Computed values

formula & symmetry & case & method & remark & result \\
\hline
bixbyite yttrium oxide & - & defect pair of a nitrogen atom occupying an oxygen lattice site and a hafnium atom occupying an yttrium lattice site, lowest-energy configuration for each charge state & HSE06 & not checked against measurements & change in defect formation energy at -1.5% volumetric strain under hydrostatic deformation, charge state 0 -78 meV; change in defect formation energy at +1.5% volumetric strain under hydrostatic deformation, charge state 0 77 meV; strain-induced change in formation energy of the defect in charge state 0, most favourable orientation, (001) biaxial strain of -2% -114 meV; strain-induced change in formation energy of the defect in charge state 0, most favourable orientation, (001) biaxial strain of +2% 87 meV; formation enthalpy change of the defect in charge state 0 with uniaxial loading along [110] to -1% strain, preferred orientation -39 meV; formation enthalpy change of the defect in charge state 0 with uniaxial loading along [110] to +1% strain, preferred orientation -5 meV \\
Be-doped 4H-SiC (P6₃mc, 1.3×10²¹ cm⁻³, 2.78% of Si sites substituted) & - & neutral dopant in a periodic supercell, hexagonal site with 4 C neighbors, undoped r2SCAN lattice parameters, 3m site symmetry, without SOC & TASK on r2SCAN geometries & not checked against measurements; another form is close in energy, and other methods may prefer it & depth of the Fermi level below the VBM (pristine host, same hole density, compensating jellium) 0.319 eV \\
BAs (boron arsenide) & F$\bar{4}$3m & fully relaxed (001)[110] shear deformation & r²SCAN & - & shortest B–As bond length at peak stress among bonds present in the unstrained crystal 1.96 Å; longest B-As distance at maximum stress among pairs that are neighbours in the undeformed lattice 2.38 Å \\
Si & Fd-3m & interstitial Ta at the perfect 60° dislocation, Burgers vector 1/2⟨110⟩, line along ⟨110⟩, glide plane (111), core structure: glide set, with a 5/7 ring and its core atoms paired along the line, one defect per 15.4 Å of line & dielectric-dependent r2SCAN hybrid on r2SCAN geometries & the same calculation in r2SCAN missed its lab check & binding energy to the dislocation (positive = attractive) for a mid-gap Fermi level, charge state +1 at the core and 0 in the bulk 0.83 eV \\
hydroxylated α-Al2O3(0001), with 5.1 terminal OH and 5.1 bridging OH per nm² & - & C atom (in C3H9Si; bonded to 3 H and Si; one of 3 alike) of the adsorbed product of the step O-H* + SiMe3(NMe2) → O-SiMe3* + HNMe2, coverage 0.73 per nm² & PBEsol ΔSCF on r2SCAN+rVV10 geometries & its lab check passed, but had no case like this; the product may have lower forms & BE(C 1s) relative to E$_{vac}$ of the surface prior to adsorption (single-line experimental calibration) 289.27 eV \\
Si-terminated Mo$_3$Si(110) with 7.4 Br per nm² preadsorbed plus a further adsorbed Br atom & - & slab area 1.35 × 10⁻¹⁴ cm² per cell & rev-vdW-DF2 & - & shortest Br–Si bond length between adsorbate and surface 2.31 Å \\
F on O's site in amorphous Ga-Zn oxide (Ga:Zn = 1:1) & - & at an O site originally bonded to Ga at 1.85 Å, Ga at 1.89 Å, Zn at 1.97 Å & r²SCAN & a learned potential made the glass; not checked against measurements; one site in one model; a lower form exists & Fermi level, counted upwards from the conduction band minimum, at which the ion takes two electrons and parts into a neutral O vacancy and a distant ion (charge +1) 0.41 eV \\
bilayer of MoSiGeN4 (N-Ge-N-Mo-N-Si-N from the bottom) on MoSi2N4 sliding from AbBcBbA BcCaCcB to AbBcBbA CaAbAaC stacking & - & sites labeled bottom to top, uppercase for anions and lowercase for cations, strained to the same lattice parameter & LDA & not checked against measurements; the LDA lacks long-range dispersion & interlayer binding energy (in AbBcBbA BcCaCcB stacking) 9.63 meV/Å² \\
hydroxylated m-HfO$_2$($\bar{1}$11) (2.3 terminal OH and 2.3 μ-OH per nm²) & - & band of the Mo-O stretch of O bonded to Mo (the higher in wavenumber of 2 such; one mode per cell) at the reacting site after the step O-H* + MoOCl4 → O-MoOCl3* + HCl, computational cell 1.3 nm² in area & rev-vdW-DF2 & such values missed their lab check in r2SCAN+rVV10; other bonds also changed, which the equation doesn't show; the product may have lower forms & ν̃_harm 982 cm^-1 \\
otherwise H-terminated 3C-SiC(001)-(2×1) surface & - & reaction SiCl4(g) → SiCl3* + Cl* (dissociative adsorption) at the two atoms of one dimer (bare Si and bare Si), slab model with a 1.52 nm² lateral cell & HSE06-D3(BJ)//r2SCAN+rVV10 & r2SCAN+rVV10 missed its lab check on barriers & E$_a$ from the adsorbed state 0.12 eV; ΔE‡ measured from the infinitely separated reactants -0.53 eV; E$_a$,rev 2.79 eV; energetic span of the reaction path (largest rise from any state to a later one) 0.12 eV \\
cuprite cuprous oxide & - & hydrogen interstitial, total magnetic moment 0 μB for q = +1 and 1 μB for q = 0, metastable configuration at q = 0 & r²SCAN & one vibration describes it poorly; such values missed their lab check & Huang–Rhys factor in charge state +1, starting from the geometry of charge state 0 27; effective harmonic phonon energy of the q = +1 potential energy curve in the +1/0 configuration coordinate diagram 15 meV; effective harmonic phonon energy of the q = 0 potential energy curve in the +1/0 configuration coordinate diagram 12 meV \\
reaction Zr(N(CH3)2)3(Cp)* → Zr(N(CH3)2)2(Cp)* + N(CH3)2* on Si-terminated ZrSi2(021) (axes c < a < b) & - & - & rev-vdW-DF2 & - & Zr-N separation at the saddle point for the dissociating bond 3.18 Å; imaginary frequency of the transition state (magnitude, rigid slab) 40 cm^-1; net Bader charge on the adsorbate in the activated complex -0.15 e; zero-point energy correction to the forward activation energy 0.00 eV \\
the reaction Rh(Me-amd)(CO)2* → Rh(CH3NC(CH3)NCH2)(CO)2* + H* on Rh(111) precovered with 23.5 B per nm² & - & 1.57 nm² cell, Me-amd: N,N'-dimethylacetamidinate & harmonic transition-state theory on RPBE//rev-vdW-DF2 & the layer has a lower arrangement that the search missed; the surface itself rearranges; the search may have missed a lower arrangement of the layer & log₁₀ of the surface reaction probability per collision from the gas phase at 300 °C -16.4 \\
Si0.5Ge0.5(100)-(2×1), with one H on each dimer atom & - & etch step (*Ge)(*Si)(*SiH)Ge(OH) + H2O(g) → (*Ge)(*SiH)Ge(OH)2 + *SiH (H2O breaking the Ge-Si back bond), at the Ge that starts bonded to O at 1.81, Si at 2.40, Si at 2.48 and Ge at 2.45 Å, whose 2.40 Å bond breaks, 1.22 nm² cell & HSE06-D3(BJ)//r2SCAN+rVV10 & not checked against measurements; one random arrangement of the alloy & adsorption energy E$_{ads}$ before reaction (negative = exothermic) -0.45 eV; relative energy of the product (separated reactants = 0) 0.43 eV \\
migration of the complex of substitutional Cu and a vacancy on Al sites along the Σ3 (111) symmetric tilt grain boundary about [1$\bar{1}$0] in CsCl-structured IrAl & - & - & PBEsol & not checked against measurements & E$_{seg}$ relative to the same defect in bulk IrAl (negative = bound) 2.54 eV \\
a-InGaZnO (In:Ga:Zn = 4:2:3) & - & H atom (neighbours Ga at 1.56 Å (which has 3 O); nearest O at 2.94 and 2.96 Å) at an O vacancy holding one H (charge -1; as H on metal; the missing O was bonded to 1 In, 1 Ga and 1 Zn; nearest metals Ga at 1.8 Å, Zn at 2.5 Å, In at 2.6 Å, Zn at 3.0 Å and In at 3.5 Å) & HSE06 on r2SCAN geometries & such values missed their lab check, which had only other elements; a learned potential made the glass; it may ionize in a larger cell; metals trap two of the electrons, and in HSE06 such forms are almost never as stable as charge +1 & C_Q (e²qQ/h) of ²H 0.078 MHz; quadrupolar asymmetry 0.08 \\
Si_Ta in the TiN(001)/a-Ta$_2$O$_5$/TiN(001) stack with 5.2 excess O per nm² & - & 2.7 Å from the outermost electrode layer at interface 1, site with 1 N + 6 O nearest neighbours, areal density 8.6×10¹³ cm⁻² & LAK & one site in one model & defect-to-electrode electron transfer (Bader charge analysis) -0.50; QTAIM atomic charge of Si 3.35 e \\
Ru at the coincidence interface of Cu(111) with two sheets of 2H-MoS2 & - & substituting on the most open Cu site, one solute atom per 1.04 nm², matched at 19:12 surface cells, rotated by 6.6°, MoS2 strained by -0.2% and -0.2% & r2SCAN+rVV10 & not checked against measurements; an idealized interface, with no sites tried inside the MoS2; the solute relaxes over 1 Å off that site & segregation energy from substitutional solution in bulk copper (negative when the solute is bound) -0.47 eV \\
a-InGaZnO (In:Ga:Zn = 10:1:1) & - & In atom (bonded to 6 O at 2.14 to 2.25 Å), sample 5, generated by quenching, no defect introduced & HSE06 on r2SCAN geometries & such values missed their lab check, which had only other elements; a learned potential made the glass & ¹¹⁵In quadrupolar coupling constant C_Q 77 MHz \\
m-zirconia & - & beryllium atom occupying a zirconium lattice site, q = -1, S = 1/2, approximately C1 symmetry & r2SCAN on HSE06 geometries & this charge is never the stable one & N↑ − N↓ summed over all Be atoms 0.00 electrons; N↑ − N↓ summed over all O atoms 1.03 electrons; N↑ − N↓ summed over all Zr atoms -0.03 electrons \\
In-Zn-O in the amorphous phase (In:Zn at. ratio 1:2) & - & In atom (bonded to 5 O; to 6 O without the defect; 2.48 Å from the defect) at an O vacancy holding one H (charge -1; as H on metal; the missing O was bonded to 2 In and 2 Zn; nearest metals Zn at 1.9 Å, In at 2.1 Å, Zn at 2.4 Å, In at 2.5 Å and Zn at 2.9 Å) & r²SCAN & such values missed their lab check, which had only other elements; a learned potential made the glass; it may ionize in a larger cell; metals trap two of the electrons, and in HSE06 such forms are almost never as stable as charge +1; includes a lasting rearrangement of the glass & ¹¹⁵In quadrupolar coupling constant C_Q 265 MHz; quadrupolar asymmetry 0.61 \\
inverse spinel zinc orthostannate & P4$_1$22 & beryllium atom occupying a tin lattice site & r²SCAN & this charge state isn't settled & Bader charge on Be for defect charge state q = +2 1.76 e; Bader charge on Be for defect charge state q = +1 1.76 e; Bader charge on Be for defect charge state q = -1 1.76 e; Bader charge on Be for defect charge state q = -2 1.76 e \\
w-aluminum nitride & - & defect pair of a titanium atom occupying an aluminum lattice site and a germanium atom occupying an aluminum lattice site, charge -2, atom: Ge with 3 N at 1.99 to 2.10 Å and 1 Ti at 2.40 Å, part of the defect & HSE06 ΔSCF on r2SCAN geometries & such values missed their lab check & Ge 2p core-level binding energy shift relative to substitutional Ge on the Al site in charge state +1 -3.41 eV \\
gas-phase reaction Zr(OMe)4(NH3) → Zr(OMe)4 + NH3 & - & - & a collision-limit estimate on ωB97M-V//PBE0-D3(BJ) & not checked against measurements & log10 of an upper bound on the high-pressure rate constant in s⁻¹ at 300 °C 11.7 \\
layered hexagonal (held flat) AlN with C on 2.08% of the anion sites and O on 2.08% of the anion sites & - & fully relaxed Al$_{48}$CN$_{46}$O supercell & r2SCAN+rVV10 & not checked against measurements & a-axis lattice constant 3.288 Å; lattice parameter c 4.155 Å \\
gas-phase conversion of Mo(NH$_2$)$_2$Cl$_2$ to Mo(NH$_2$)$_3$Cl via protonolysis by NH$_3$ with release of HCl & - & - & collision-limit rate theory on PBE0-D3(BJ)//ωB97X-D3(BJ) & the same calculation in ωB97M-V missed its lab check on rates; no saddle was found, and the real rate may be far lower; the pair may be trapped as a complex & log10 of the upper-bound bimolecular rate constant in cm³/(molecule·s) at 100 °C (high-pressure limit) -20.4; log10 of the upper-bound bimolecular rate constant in cm³/(molecule·s) at 200 °C (high-pressure limit) -18.0; log10 of the upper-bound bimolecular rate constant in cm³/(molecule·s) at 300 °C (high-pressure limit) -16.5; log10 of the upper-bound bimolecular rate constant in cm³/(molecule·s) at 400 °C (high-pressure limit) -15.3 \\
a-SiO$_2$ with one OH per six Si and one extra Co atom & - & ground-state site in each structural model, averaged over models & DD-PBE0 on r2SCAN geometries & not checked against measurements; the glass is a bond-switching model; an electronic state is unsure & transition level ε(0/-1) measured from the VBM 8.60 eV \\
In-Zn-O in the amorphous phase (In:Zn at. ratio 1:5) & - & O atom (bonded to 4 Zn; 3.23 Å from the defect) at an O vacancy holding one H (charge -1; as H on metal; the missing O was bonded to 1 In and 3 Zn; nearest metals Zn at 1.9 Å, Zn at 2.0 Å, Zn at 2.1 Å, In at 2.6 Å and Zn at 3.1 Å) & r²SCAN & such values missed their lab check; a learned potential made the glass; metals trap two of the electrons, and in HSE06 such forms are almost never as stable as charge +1 & ¹⁷O quadrupolar coupling constant C_Q 3.03 MHz; quadrupolar asymmetry 0.34 \\
In-Ga-O in the amorphous phase (In:Ga at. ratio 2:1) & - & In atom (with a share of the trapped electrons; neighbours O at 2.18, 2.22, 2.37, 2.38 and 2.52 Å; nearest metal Ga at 2.72 Å; 3.42 Å from the defect) at an O vacancy holding one H (charge -1; as H on metal; the missing O was bonded to 2 In and 1 Ga; nearest metals Ga at 1.9 Å, In at 2.1 Å, In at 2.3 Å, In at 3.2 Å and Ga at 3.3 Å) & LAK on r2SCAN geometries & such values missed their lab check, which had only other elements; a learned potential made the glass; metals trap two of the electrons, and in HSE06 such forms are almost never as stable as charge +1 & ¹¹⁵In quadrupolar coupling constant C_Q -295 MHz; quadrupolar asymmetry 0.61 \\
uncovered (111) face of iridium & - & surface Ir atom (bonded to 9 Ir, and to Br and Ti of the adsorbate; 0.1 Å above the adsorbate-free surface's top heavy atom; one of 3 alike) beside intact adsorbed TiBr4, 0.98 nm⁻² coverage & RPBE ΔSCF on r2SCAN+rVV10 geometries & its lab check passed, but had no case like this & Ir 4f7/2 binding energy (referenced to the Fermi level, calibrated to one measured line) 60.56 eV; Ir 4f7/2 core-level shift with respect to the substrate line -0.25 eV \\
the aqueous oxidation of the Ge-Ge bond of Ge(OGeH3)(GeH3)2-GeH3 (a cluster model of germanium under its native oxide) by H2O2 & - & 3 further explicit waters, etchant at 1 mol/L, an alternative to the lowest path found, multistep oxidation & PBE0-D3(BJ)/SMD//B3LYP-D4 & this method missed its lab check; ωB97M-V's barriers for Ge and SiGe are far above those from measured etch rates & overall free-energy barrier ΔG‡ (25 °C, largest climb from the reactants or any earlier minimum) 142.9 kJ/mol \\
bulk solid phase of SnF$_4$ & I4/mmm & etch reaction SnF4(s) + HBr(g) → SnF3Br(g) + HF(g) & ωB97M-V//r2SCAN+rVV10 & only r2SCAN+rVV10 has a lab check's verdict & total reaction energy per atom removed 1.33 eV \\